We ran TASK on r2SCAN geometries on GaSb (F-43m) with Mg on 6.25% of the Ga sites (1.1×10²¹ cm⁻³) (periodic array of neutral dopants, at the undoped r2SCAN+rVV10 lattice, no spin-orbit coupling) (remark: not checked against measurements) and found that its energy of the conduction valley at L relative to the band edge (undoped host) is 0.225 eV, its change on doping in the energy of the conduction valley at L relative to the band edge is -0.061 eV, its energy of the conduction valley at 0.81 of the way from Γ to X relative to the band edge (undoped host) is 0.683 eV and its change on doping in the energy of the conduction valley at 0.81 of the way from Γ to X relative to the band edge is -0.094 eV. When Cu migration by the vacancy mechanism in ZrSi2 [Cmcm] (on Zr's site, paired with a vacancy of Zr, axes c < a < b) is calculated with PBEsol on r2SCAN geometries (remark: not checked against measurements), the solute-vacancy binding energy (positive if they attract) is -0.05 eV. We ran HSE06 on r2SCAN geometries on a Ga atom (bonded to 5 O; to 4 O without the defect; 3.47 Å from the defect) at interstitial H (charge -1; as a hydroxyl; nearest metals Ga at 2.3 Å, Ga at 2.5 Å, Ga at 2.6 Å, Ga at 2.7 Å and Ga at 2.9 Å) in amorphous In-Ga oxide (In:Ga = 1:5) (remark: such values missed their lab check; a learned potential made the glass; metals trap two of the electrons, and in HSE06 such forms are almost never as stable as charge +1; includes a lasting rearrangement of the glass) and found that its quadrupole coupling C_Q of ⁷¹Ga is -4.0 MHz. When the elementary step CH3OH* → CH2OH* + H* on EtCp-covered Rh(211) (1.7 EtCp nm⁻²) (1.78 nm² of surface per periodic cell) is calculated with rev-vdW-DF2 (remark: this method missed its lab check on clean surfaces' barriers; the clean surface's cell may differ in width), the energy of the transition state less that on the clean surface, both relative to the gas is 0.14 eV. We ran r2SCAN+rVV10 on the reaction Si-O + CH3OH → Si-OCH3 + H-O of one molecule with one Si-O bond in organosilicate glass (SiCOH) with one methyl group to each Si (modelled as Si22C22O33H66) (at one 1.62 Å bond picked as typical, with the attacked Si bonded to 3 O and 1 C, and the leaving O to 2 Si at an angle of 132° to the bond) (remark: the glass is a bond-switching model) and found that its zero-point correction to the energy of the molecule beside the bond before it reacts (relative to the free gas and the empty glass) is 0.04 eV, its zero-point correction to the transition-state energy (relative to the free gas and the empty glass) is -0.06 eV and its zero-point correction to the reaction energy (from the free gas and the empty glass) is 0.06 eV. We ran transition-state theory with Eckart tunneling on PW6B95-D3(BJ)//ωB97X-D3(BJ) on the gas-phase oxidative addition MoHCp(CO)2 + CH3OH → MoH2(CH3O)Cp(CO)2 (remark: the same calculation in ωB97M-V missed its lab check on rates; may be far slower at low pressure) and found that its log10 of the rate constant in cm³ molecule⁻¹ s⁻¹ (100 °C, high-pressure limit) is -17.5, its log10 of the rate constant in cm³ molecule⁻¹ s⁻¹ (200 °C, high-pressure limit) is -16.9, its log10 of the rate constant in cm³ molecule⁻¹ s⁻¹ (300 °C, high-pressure limit) is -16.5 and its log10 of the rate constant in cm³ molecule⁻¹ s⁻¹ (400 °C, high-pressure limit) is -16.2. We ran r2SCAN on HSE06 geometries on the (Fe_Ga + F_O) complex in β-Ga2O3 [No. 12] (charge 0, spin 2, on the O site with 3 Ga at a mean 1.91 Å and the Ga site with 6 O at a mean 2.00 Å, about C1 symmetry, nucleus: Ga with 4 O at 1.82 to 1.87 Å, 3.3 Å from the atom with the most spin) and found that its quadrupole coupling eQVzz/h of ⁶⁹Ga is 17.6 MHz and its net spin on the atom (in its Voronoi cell) is 0.005 electrons. When the (Hf_Al + Hf_Al) complex in AlN (charge -1, spin 1/2, about Cs symmetry, nucleus: Al with 4 N at 1.83 to 1.91 Å, 3.01 Å from the atom with the most spin) is calculated with r2SCAN on HSE06 geometries (remark: the isotropic part lacks core polarization), the isotropic ²⁷Al hyperfine coupling a is 7.89 MHz and the axial ²⁷Al hyperfine coupling b (A∥ = a + 2b) is 1.48 MHz. We ran r2SCAN+rVV10//rev-vdW-DF2 on the reaction AlF2I* → AlFI* + F* on Al-terminated NiAl(100) (remark: this method puts whole depositions too far uphill) and found that its reaction energy (each species adsorbed separately) is 0.26 eV. We ran r2SCAN on HSE06 geometries on interstitial W in zinc-blende GaAs [F-43m] (charge +2, spin 1, about C3v symmetry, nucleus: W with 4 Ga at 2.56 to 2.69 Å and 6 As at 2.78 to 2.85 Å, part of the defect and with the most spin) and found that its net spin on the atom (in its Voronoi cell) is 1.375 electrons. We ran RPBE-D3//r2SCAN+rVV10 on MoF6 on the bare (10-10) surface of wurtzite ZnO (coverage 0.75 per nm², reacted: split into MoOF5 (with O from the surface, on Zn) and F (on Zn), 1 Mo-F bond opened) (remark: not checked against measurements; other products may be lower) and found that its reactive adsorption energy from the gas (negative if exothermic) is -2.68 eV. We ran r2SCAN+rVV10//rev-vdW-DF2 on the reaction Zr(N(CH3)2)3(Cp)* + H* → Zr(N(CH3)2)2(Cp)* + HN(CH3)2* on Al-terminated D023-ZrAl3(110) (remark: the same calculation in rev-vdW-DF2 missed its lab check; the saddle is only one stage's, and another may be higher; DFT didn't follow the whole path) and found that its activation barrier from the separately adsorbed reactants is 1.14 eV. We ran LAK ΔSCF on r2SCAN geometries on an In atom (neighbours O at 2.07, 2.07, 2.10 and 2.15 Å; H at 1.81 Å; nearest metal Zn at 3.22 Å; 1.81 Å from the defect) at interstitial H (charge -1; as H on metal; nearest metals In at 1.8 Å, In at 1.9 Å, Zn at 2.7 Å, Zn at 3.4 Å and In at 3.4 Å) in amorphous InGaZnO_x (In/Ga/Zn molar ratio 5/1/3) (remark: not checked against measurements; a learned potential made the glass; usually not the lowest form at this charge; includes a lasting rearrangement of the glass; without the cell's charged background, about 0.2 eV higher per unit of positive charge) and found that its core-level In 3d binding-energy shift (relative to its element's mean in the defect-free film) is -0.37 eV. We ran GGA-PBEsol on the band of the N-H stretch of weakly hydrogen-bonded NH bonded to two Si (2 modes per cell) at the reacting site before the step Ru(dmbd)(CO)3 → Ru(dmbd)(CO)2* + CO (dmbd = 2,3-dimethylbutadiene) on β-Si3N4(0001) with 6.0 NH2 and 6.0 NH per nm² (1.5 nm² cell) (remark: not checked against measurements; rough, from few k-points) and found that its infrared intensity (per cell, summed over both in-plane directions) is 870 km/mol. When an In atom (bonded to 6 O at 2.10 to 2.45 Å) in amorphous InGaZnO_x (In/Ga/Zn molar ratio 2/3/1) (melt-quench model no. 6, without defects) is calculated with LAK on r2SCAN geometries (remark: such values missed their lab check, which had only other elements; a learned potential made the glass), the quadrupole coupling C_Q of ¹¹⁵In is -246 MHz. When an O atom (bonded to 3 In and 1 Zn; 3.36 Å from the defect) at interstitial H (charge +1; as a hydroxyl; nearest metals Zn at 2.5 Å, In at 2.6 Å, In at 2.6 Å, In at 3.3 Å and Zn at 3.4 Å) in amorphous InGaZnO_x (In/Ga/Zn molar ratio 4/1/1) is calculated with r²SCAN (remark: such values missed their lab check; a learned potential made the glass), the quadrupole coupling C_Q of ¹⁷O is -2.75 MHz and the field-gradient asymmetry η is 0.34. We ran r²SCAN on S-on-Zn substitution in the S core of the 30° partial dislocation (Shockley type) in ZnS [No. 216] (Burgers vector 1/6⟨112⟩, line along ⟨110⟩, glide plane (111), core structure: glide set, unreconstructed, one defect per 15.2 Å of line) and found that its distance from S to its nearest atom (in the bulk, charge 0) is 2.34 Å, its Löwdin charge of S (in the bulk, charge 0) is 0.07 e and its relaxation volume (in the bulk, charge 0) is 9.3 Å³. When the etch step (*Ge)GeH(OH)2 + HF(g) → *GeH + GeHF(OH)2(g) (HF breaking the last Ge-Ge back bond) on Ge(111) with a monolayer of H (one on each outermost Ge atom) (computational cell spanning 1.25 nm² in the surface plane) is calculated with rev-vdW-DF2//r2SCAN+rVV10 (remark: r2SCAN+rVV10 missed its lab check on barriers), the activation barrier (from the adsorbed state) is 1.77 eV, the transition-state energy (relative to the separated reactants) is 1.26 eV and the reverse barrier (from the adsorbed products) is 1.46 eV. We ran r2SCAN+rVV10//rev-vdW-DF2 on HCHO* → CH2* + O* on Ir(111) precovered with 7.8 Cl/nm² (1.03 nm² of surface per periodic cell) (remark: the same calculation in rev-vdW-DF2 missed its lab check on clean surfaces' barriers; the layer rearranges into a higher form than its reference, and a lower one may exist; the barrier may be too high, as the path starts above the reactants' lowest state; the search may have missed a lower arrangement of the layer; a lower path, on which other bonds change too, may exist) and found that its reverse activation barrier from the separately adsorbed products is 1.62 eV. We ran PBEsol ΔSCF on r2SCAN+rVV10 geometries on a C atom (in C6H14O2Ti; bonded to 3 H and C; one of 4 alike) of the adsorbed product of the step O-H* + O-Ti(OiPr)3* → (O)2Ti(OiPr)2* + iPrOH (earlier: Ti(OiPr)4 binds at O-H and loses OiPr as iPrOH) on InGaZnO4 (amorphous, 6.9 surface OH per nm²) (adsorbed at an areal density of 0.86/nm²) (remark: not checked against measurements; one small patch, and a learned potential made the glass; the surface is metastable, as it has a lower form; the product may have lower forms) and found that its core-level C 1s binding-energy shift (relative to C bonded to 3 H and C in gaseous Ti(OiPr)4) is -0.49 eV. We ran r2SCAN with semicore states on an O atom (bonded to 3 In at 2.08 to 2.13 Å) (the lower in coupling of 2 such) in amorphous In-Ga-Zn oxide (In:Ga:Zn = 3:1:1) (defect-free, quenched sample 8) (remark: such values missed their lab check; a learned potential made the glass) and found that its quadrupole coupling C_Q of ¹⁷O is 4.94 MHz. We ran r2SCAN molecular dynamics on one impact of a neutral 50 eV Kr atom on fluorinated m-HfO2(-111) slab with F coverage of 18.3 nm⁻² (normal incidence, aimed 0.1 Å from the highest Hf atom, on a line passing 0.54 Å from an F 1.8 Å above the top and 0.10 Å from an Hf at the top, slab at 0 K, depths below the host's highest atom, negative above it) (remark: one trajectory, not a mean) and found that its gain in potential energy (at 226.6 fs) is 24.25 eV and its gain in potential energy (at 433.5 fs) is 17.32 eV. When V_CaV_Si in CaSi2 [No. 166] is calculated with r²SCAN (remark: not checked against measurements; uses lower magnetic states in which it wasn't relaxed; the path runs obliquely to this direction), the migration volume (in the basal plane) is 2.4 Å³, the Vineyard attempt frequency (in the basal plane) is 3.2 THz and the magnitude of the saddle's imaginary frequency (in the basal plane) is 1.0 THz. We ran a mean-field microkinetic model on rev-vdW-DF2 (worse than guessing on published processes) on plasma-free ALD of Cu onto Cu(111) from [Cu{MeC(NMe)2}]2 and H2O, dosed in that order (doses: 10 Pa for 2 s then 100 Pa for 10 s, with 5 s purges, Me-amd: N,N'-dimethylacetamidinate) (remark: this model missed its lab check; the precursor already loosens a ligand as it lands; the model has no sink for the precursor's carbon, so any that stays limits growth; unlimited, CVD-like growth from an endless supply of gas, with solid C favoured) and found that its net Cu growth per cycle (400 °C) is 240000 atoms/nm². When tetragonal (P42/nmc) ZrO2 with N on 1.56% of the anion sites and H on 1.56% of the anion sites (stress-free, Zr32O62NH cell) is calculated with r2SCAN+rVV10, the mean Bader charge of Zr is 2.69 e, the mean Bader charge of O is -1.35 e, the mean Bader charge of H is -0.62 e and the mean Bader charge of N is -1.70 e. When an O atom (bonded to Mo) of intact adsorbed MoO2Cl2 on bare bixbyite In2O3(111) (coverage 0.56 per nm²) is calculated with r2SCAN ΔSCF on r2SCAN+rVV10 geometries (remark: its lab check passed, but had no case like this; at best metastable, as a reacted form is lower; less sure, as electrons probably drifted into a level that the hole pulls down), the core-level O 1s binding energy (from the vacuum level of the adsorbate-free surface, calibrated to one measured line) is 536.58 eV, the core-level O 1s binding-energy shift (relative to the substrate's own line) is 1.64 eV and the final-state (screening) part of the O 1s shift (relative to the substrate's own line) is 0.05 eV. We ran GGA-PBEsol on the band of the C-H stretch of CH bonded to two C and Hf (5 modes per cell) at the reacting site after the step O-Hf(C5H5)(NMe2)(OH)* + H2O → O-Hf(C5H5)(OH)2* + HNMe2 (earlier: HfCp(NMe2)3 binds at O-H and loses NMe2 as HNMe2, then H2O replaces the grafted group's NMe2 with OH, releasing HNMe2) on α-cristobalite SiO2(101) with 4.9 single silanols per nm² (1.6 nm² cell) (remark: not checked against measurements; the product may have lower forms; rough, from few k-points) and found that its infrared intensity (per cell, summed over both in-plane directions) is 4.2 km/mol. When the transition state of the gas-phase addition MoO2Br2 + SiH3N(CH3)2 → MoO(N(CH3)2)(SiH3O)Br2 (on the singlet potential energy surface) is calculated with ωB97X-D3(BJ), the magnitude of the imaginary frequency is 182 cm-1 and the total Hirshfeld charge on the first reactant's atoms is -0.02 e. We ran HSE on As_Ga close to the Al2O3–In0.5Ga0.5As(001) interface, In0.5Ga0.5As As-terminated (2.3 Å below the upper Al2O3/As-terminated In0.5Ga0.5As(001) interface (interface 1), in the In0.5Ga0.5As) (remark: one site in one model; this method missed its lab check) and found that its transition level above valence band of In0.5Ga0.5As (+2/+1) is 0.01 eV and its transition level above valence band of In0.5Ga0.5As (+1/0) is 0.21 eV. We ran rev-vdW-DF2 on CH3NCH2 adsorbed on Si-terminated NbSi2(10-12) precovered with 5.9 N per nm² (1.53 nm² cell) (remark: the surface itself rearranges; the layer rearranges into a lower form than its reference) and found that its shortest bond from adsorbate C to surface Si is 1.92 Å, its shortest bond from adsorbate N to surface Si is 1.75 Å, its shortest bond from adsorbate N to surface Nb is 2.65 Å, its C-H bond length within the adsorbate is 1.10 Å and its longest C-N bond length within the adsorbate is 1.50 Å. When Co_Zn in ZnSe (lowest-energy configuration for each charge state) is calculated with r²SCAN (remark: not checked against measurements), the relaxation volume (charge 0) is -2.2 Å³, the slope of the formation energy with tensile biaxial strain in the (001) plane (charge 0) is 8 meV/% and the slope of the formation energy with tensile strain under uniaxial stress along [110] (charge 0) is 4 meV/%. We ran PBEsol ΔSCF on r2SCAN geometries on an O atom (bonded to 3 W at 2.01 to 2.19 Å; 3.2 Å from the defect's centre; 1.1 Å outside the electrode's outer plane) at La on Hf's site (2.7 Å into the monoclinic HfO2(010) from the electrode's outer plane) in a stack of W(110)/monoclinic HfO2(010)/W(110) with an excess of 5.6 O atoms nm⁻² (remark: atoms' shifts narrowly missed their lab check; one small model of the interface; includes a wider rearrangement of the stack; atoms move off their sites) and found that its core-level O 1s binding-energy shift (relative to the same atom without the defect) is 0.24 eV, its initial-state part of the O 1s shift (relative to the same atom without the defect) is 0.82 eV and its final-state (screening) part of the O 1s shift (relative to the same atom without the defect) is -0.58 eV.